DFT results

According to MS-PBEl, FePdPtAu5 [Pmm2] (remark: not the ground state; doubtful: it includes the strain energy of another functional's geometry) has a ΔEf of 0.0 eV atom⁻¹.